DFT (LDA) gives the (100) surface of RbMgSb (P4/nmm) (17.0 Å film) an EA of 2.80 eV. DFT (PBEsol) predicts that the tetragonal AgBGeO₄(100) surface (I4̄) (9.7 Å slab) has a surface formation energy of 1.22 J m⁻². DFT (r2SCAN) gives a neutral nickel-site vacancy (V_{Ni}) in tetragonal Zr₄CoNi (I422) (24-atom simulation cell) an electronic DOS in a window of about ±0.4 eV centered on the Fermi energy of 1.194 states/eV per atom. hybrid DFT (HSE06) gives a (100) film of CaAu2GaAl (about 8 Å thick, with Mg for the outermost Al) a WF of 3.58 eV. hybrid DFT (HSE06) gives Mg substituting for Sn (4-fold site) in La2Pd4Sn3Ge (C222) (1 in 9) an electronic DOS in a window of about ±0.4 eV centered on the Fermi energy of 0.450 states/eV per atom. PET-OMAD-S (machine-learned potential) predicts that BaY3Ru (P63/mmc) has a VRH shear modulus G of 20.63 GPa, a Young's modulus E in the Hill approximation of 51.80 GPa, an elastic constant C11 of 70.89 GPa, an elastic constant C12 of 28.53 GPa, an elastic constant C13 of 11.94 GPa and an elastic constant C33 of 72.17 GPa. DFT (r2SCAN) predicts that the (100) surface of Ag8In (I4/mmm) (8.7 Å film) has a WF of 4.20 eV. hybrid DFT (HSE06) gives the tetragonal MgZr₂In(100) surface (I4/mmm) (4.4 Å slab) an electronic DOS in a window of about ±0.2 eV centered on the Fermi energy of 0.901 states/eV per atom. DFT (PBEsol) predicts that the orthorhombic Ga₃N₂P(010) surface (Cmc2₁) (8.8 Å slab) has a surface formation energy of 1.18 J m⁻². DFT (LDA) gives N substituting for S (next to 1 Cu and 3 Ti) in Cu2Ti3CrS8 (R-3m) (1 in 16) (remark: not the ground state) an electronic DOS in a window of about ±0.4 eV centered on the Fermi energy of 0.350 states/eV per atom and a maximum local spin moment of 2.774 Bohr magnetons. DFT (PBEsol) gives the hexagonal Ba₂CuZn(101̄0) surface (P6₃/mmc) (3.9 Å slab) a WF of 2.74 eV. HISS gives a titanium dopant on a scandium site (Ti_{Sc}) in tetragonal SrScSb (P4/nmm) (1-in-8 replacement) an electronic DOS in a window of about ±0.4 eV centered on the Fermi energy of 0.395 states/eV per atom, a DOS spin polarization near EF of -15.00 %, a total spin moment per cell of 3.07 Bohr magnetons and a maximum local spin moment of 2.023 Bohr magnetons.